Computed values

Q: What does harmonic transition-state theory on RPBE//rev-vdW-DF2 give for the reaction RhO(chd)* → Rh(chd)* + O* on Rh(100) (chd: 1,3-cyclohexadiene)?
A: The log10 k_f(200 °C) in s⁻¹ is 10.8, the log10 k_f(300 °C) in s⁻¹ is 11.2, the log10 k_f(400 °C) in s⁻¹ is 11.4 and the log10 of the reverse reaction rate per site in s⁻¹ at unit coverages and 300 °C is 9.6.

Q: What does harmonic transition-state theory on r²SCAN+rVV10//rev-vdW-DF2 give for the elementary step NH3* → NH2* + H* on I-covered Mo(110) with 6.2 preadsorbed I atoms per nm² (A = 1.12 nm²) (remark: the same calculation in rev-vdW-DF2 missed its lab check on clean surfaces' barriers)?
A: The log10 k_f(200 °C) in s⁻¹ is 3.1, the log10 k_f(300 °C) in s⁻¹ is 4.7, the log10 k_f(400 °C) in s⁻¹ is 5.9 and the log10 of the reverse reaction rate per site in s⁻¹ at unit coverages and 300 °C is -0.9.